At the PBEsol level, GeSi3O8 in Cmmm (+0.8% biaxial strain in the (001) plane) shows a cell volume per atom of 8.3 Å³ per atom. At the r²SCAN+rVV10 level, NbSiC2 in R3m (remark: doubtful: it includes the strain energy of another functional's geometry) shows a formation energy of 0.03 eV per atom. According to PET-OMat-S (machine-learned potential), a sheet of Hf2TiSe6 (-1% uniaxial strain in its plane, at right angles to a shortest lattice vector) has a strain-induced change in total energy of 0.745 meV/atom and a σ2D (uniaxial, tensile positive) of -0.616 N/m. According to SevenNet-l3i5 (machine-learned potential), LaLuAl2O6 in I-42m (remark: without LO-TO splitting) has a highest phonon wavenumber at q = 0 (without LO–TO splitting) of 726 cm^-1.